DFT results

Calculations on Sc-doped tetragonal (P42/nmc) Hf0.5Zr0.5O2 with Sc on 6.25% of cation sites and compensating vacancies on 1.56% of O sites (clamped to the polar phase's (111) plane at -2% biaxial strain, in its own lowest orientation, one quasi-random Hf15Zr15Sc2O63 cell) with DFT (LDA) (remark: the same calculation in r2SCAN+rVV10 missed its lab check; the tetragonal cell is distorted, and is tetragonal only on average) yield an energy relative to the polar Pca21 film of 0.5 meV per formula unit.
Calculations on fluorinated α-Al2O3(0001), with 15.3 bridging F per nm², after adsorbing 5.8 HF per nm² (1.37 nm² cell) with rev-vdW-DF2//r²SCAN+rVV10 (remark: a rebuilt layer, which a real surface needn't reach) yield a shift of the vacuum level from the unmodified surface (against the potential deep in the slab) of 0.19 eV.
Calculations on D022 HfAl3 (D022 structure) with RPBE (remark: not checked against measurements) yield a squared Drude plasma energy (along a) of 24.0 eV² and a squared Drude plasma energy (along c) of 20.5 eV².
Calculations on the reaction Si-C + NH3 → Si-NH2 + H-C of one molecule with one Si-C bond in Si32C16O48H32 supercell representing OSG (SiCOH) with one CH2 bridge per three oxygen bridges (at one 1.88 Å bond picked for a low transition state, with the attacked Si bonded to 1 O and 3 C, and the leaving C to 2 H and 2 Si at angles of 103°, 112° and 120° to the bond, before the molecule comes) with r²SCAN+rVV10 (remark: the glass is a bond-switching model) yield a Bader charge of the attacked Si of 2.91 e and a Bader charge of the leaving C of -1.43 e.
With transition-state theory with Eckart tunneling on PW6B95-D3(BJ)//ωB97X-D3(BJ), we obtain for the gas-phase reaction Al(CH3CH(CH3)O)(CH3)2 + SiF(OH)(OSiH3)2 → Al(OSiF(OSiH3)2)(CH3CH(CH3)O)(CH3) + CH4 (second reactant: a molecular model of a silanol beside a fluoride; surface modeled: silica) (remark: not checked against measurements; overstated, as the saddle lies below the reactants) a log10 of the rate constant in cm³ molecule⁻¹ s⁻¹ (100 °C, high-pressure limit) of -13.5, a log10 of the rate constant in cm³ molecule⁻¹ s⁻¹ (200 °C, high-pressure limit) of -14.6, a log10 of the rate constant in cm³ molecule⁻¹ s⁻¹ (300 °C, high-pressure limit) of -15.2 and a log10 of the rate constant in cm³ molecule⁻¹ s⁻¹ (400 °C, high-pressure limit) of -15.6.
With DFT-PBEsol, we obtain for interstitial B at the (011) twin boundary in C54 TiSi2 (one solute atom per 1.13 nm², with a the shortest axis and c the longest) (remark: not checked against measurements) a segregation energy from an interstitial site in bulk TiSi2 (negative if bound) (most stable site) of -0.11 eV.
With harmonic transition-state theory on optB88-vdW//rev-vdW-DF2, we obtain for MoO2(CH3)Cl(a) → MoO2Cl(a) + CH3(a) on the molybdenum (110) surface (remark: the same calculation in rev-vdW-DF2 missed its lab check on barriers; the barrier may be too low, as DFT didn't follow the whole path) a log10 of the forward rate constant in s⁻¹ (200 °C) of 9.6, a log10 of the forward rate constant in s⁻¹ (300 °C) of 10.2, a log10 of the forward rate constant in s⁻¹ (400 °C) of 10.6 and a log10 of the backward rate constant in s⁻¹ (300 °C, per site at unit coverages) of 6.2.
Calculations on the gas-phase reaction Ta(OMe)5 → TaH(OMe)4 + HCHO with transition-state theory on ωB97M-V//PBE0-D3(BJ) (remark: not checked against measurements; the saddle lies below the separated products) yield a log10 of the high-pressure rate constant in s⁻¹ (200 °C) of -8.8, a log10 of the high-pressure rate constant in s⁻¹ (300 °C) of -4.9 and a log10 of the high-pressure rate constant in s⁻¹ (400 °C) of -2.2.
Calculations on [Ni(H2O)6]²⁺(aq) + C3H3NS(aq) ⇌ [Ni(C3H3NS)(H2O)5]²⁺(aq) + H2O (ligand, in any protonation state: thiazole) with r²SCAN-D4/SMD//B3LYP-D4 with 12 explicit outer waters (remark: the same calculation in ωB97M-V/SMD missed its lab check; the method's mean absolute error on like measurements is 1.9 log units) yield a log10 of the binding constant at 25 °C of 5.4.
Calculations on polar orthorhombic (Pca21) Hf0.5Zr0.5O2 with Y on 6.25% of the cation sites and compensating vacancies on 1.56% of the O sites ((001) film at -3% biaxial strain, one quasi-random Hf15Zr15Y2O63 cell, lowest unconstrained path found for polarization reversal in 32 formula units) with HSE06 on r²SCAN+rVV10 geometries yield a theoretical band gap (at the transition state) of 5.11 eV.
Calculations on gaseous LaMe⁻ (doublet, anion of: methyllanthanum) with ωB97X-D3(BJ) yield a zero-point energy of 0.847 eV, a lowest harmonic wavenumber of 163 cm-1 and a highest harmonic wavenumber of 3048 cm-1.
Calculations on the gas-phase reaction YCp3 + NH3 → YCp2(NH2) + CpH with transition-state theory on PBE0-D3(BJ) (remark: not checked against measurements; the saddle lies below the separated products; the barrier from the reactants' complex may be much higher) yield a log10 of the rate per molecule in s⁻¹ under 100 Pa of the co-reactant (200 °C) of -3.2, a log10 of the rate per molecule in s⁻¹ under 100 Pa of the co-reactant (300 °C) of -2.1 and a log10 of the rate per molecule in s⁻¹ under 100 Pa of the co-reactant (400 °C) of -1.3.
With PBE0-D3(BJ)/SMD//B3LYP-D4 with no outer waters, we obtain for the aqueous conversion of [As(C6H4O2)(OH)4]⁻ (octahedral, singlet, ligand bound by 2 phenolic O) to [AsO2(C6H5O2)(OH)]⁻ (tetrahedral, singlet, ligand bound by 1 phenolic O, protonated at phenolic O) (balanced by liquid water; ligand, in any protonation state: catecholate) (remark: not checked against measurements) a standard Gibbs energy change at 25 °C of 8.3 kJ/mol.
With RPBE, we obtain for 3-atom Ir cluster on the Ti(0001) surface (lowest form found, unreacted with the surface) (remark: the same calculation in r2SCAN+rVV10 missed its lab check; the slab's magnetism may be an artefact) a binding energy per atom against isolated adatoms (positive if bound) of -0.13 eV, an energy per atom relative to the bulk metal of -1.01 eV and a binding energy per atom against free atoms (positive if bound) of 7.54 eV.
Calculations on one O atom on free-standing pristine monolayer 1H-MoS2 (at the transition state for passing through) with r²SCAN+rVV10 (remark: bonds of the sheet break open) yield a net spin moment of 0.00 μB.
Calculations on the reaction Ta(NMe2)5 → Ta(NMe2)4* + NMe2* (Ta(NMe2)5 = pentakis(dimethylamido)tantalum) on bare TiN(100) surface (1.16 nm² cell) with RPBE//r²SCAN+rVV10 (remark: r2SCAN+rVV10 missed its lab check on barriers; crowded by its periodic images) yield an activation barrier (from the adsorbed state) of 0.66 eV and a transition-state energy (relative to the separated reactants) of 2.99 eV.
With scalar-relativistic PBE0, we obtain for an isolated neutral Be–Ag atom pair (lowest electronic state found, relative to the separate atoms) (remark: not checked against measurements) an interaction energy (0.125 Å apart) of 8636.9 eV, an interaction energy (0.15 Å apart) of 6267.2 eV, an interaction energy (0.2 Å apart) of 3708.3 eV, an interaction energy (0.25 Å apart) of 2385.2 eV, an interaction energy (0.3 Å apart) of 1580.9 eV and an interaction energy (0.35 Å apart) of 1077.7 eV.
With r²SCAN+rVV10, we obtain for 1T-PtSe2 monolayer, free-standing, with adjacent upper-face and lower-face Se vacancies at minimum separation and one Hf atom (where it lands, in a periodic sheet of 46 atoms) (remark: the spin state depends on the k-mesh) a highest filled level relative to the vacuum (on the atom's side) of -5.29 eV and a lowest empty level relative to the vacuum (on the atom's side) of -4.89 eV.
With B2GP-PLYP-D3(BJ)//ωB97X-D3(BJ), we obtain for the formation of the PO(OH)2⁺/H⁻ ion pair in electron collisions with free H3PO3 molecules (parent molecule: phosphonic acid) (remark: not checked against measurements) a thermochemical threshold energy at 0 K of 11.41 eV.
With DFT-HSE06, we obtain for interstitial Cu in monoclinic HfO2 (space group P21/c) (in its lowest form at each charge) (remark: not checked against measurements) a change in formation energy at a hydrostatic volume change of -1.5% (charge -1, Fermi level at the valence band top) of 223 meV, a change in formation energy at a hydrostatic volume change of +1.5% (charge -1, Fermi level at the valence band top) of -196 meV, a change in formation energy at -2% biaxial strain in the (001) plane (charge -1, Fermi level at the valence band top) of 493 meV, a change in formation energy at +2% biaxial strain in the (001) plane (charge -1, Fermi level at the valence band top) of -389 meV, a change in formation energy at -1% strain under uniaxial stress along [100] (charge -1, Fermi level at the valence band top) of 137 meV and a change in formation energy at +1% strain under uniaxial stress along [100] (charge -1, Fermi level at the valence band top) of -133 meV.
Calculations on the reaction ScHI2* + H* → ScI2* + H2* on Al/Sc-terminated Al3Sc(111) with RPBE//rev-vdW-DF2 (remark: the saddle is only one stage's, and another may be higher; DFT didn't follow the whole path) yield an activation barrier from the separately adsorbed reactants of 0.75 eV.
Calculations on an O atom (bonded to 1 Ga and 3 Zn; 2.45 Å from the defect) at interstitial H (charge -1; as H on metal; nearest metals Zn at 1.7 Å, Zn at 1.8 Å, In at 2.2 Å, Zn at 2.5 Å and In at 3.2 Å) in amorphous InGaZnO4 with LAK on r²SCAN geometries (remark: such values missed their lab check; a learned potential made the glass; usually not the lowest form at this charge) yield a quadrupole coupling C_Q of ¹⁷O of -1.74 MHz.
With RPBE//r²SCAN+rVV10, we obtain for the etch step (*Si)SiH3 + H(g) → *Si• + SiH4(g) (H• breaking the last Si-Si back bond) on H-terminated Si(111) (one H per surface Si atom) (1.15 nm² cell) (remark: not checked against measurements) a reaction energy (from the separated reactants to the separated products) of -1.27 eV, a reaction energy (from the separated reactants to the adsorbed products, before desorption) of -1.20 eV and a desorption energy of the gaseous product of -0.07 eV.
Calculations on Cu4Na3S4 (space group Pbam) (r2SCAN structure, axes c < a < b) with DFT-r2SCAN yield a product ρλ of resistivity and mean free path (constant mean free path, along a) of 1020 ×10⁻¹⁶ Ω m², a product ρλ of resistivity and mean free path (constant mean free path, along b) of 1090 ×10⁻¹⁶ Ω m², a product ρλ of resistivity and mean free path (constant mean free path, along c) of 14.3 ×10⁻¹⁶ Ω m² and a product ρλ of resistivity and mean free path (constant mean free path, from the conductivity's mean over directions) of 41.8 ×10⁻¹⁶ Ω m².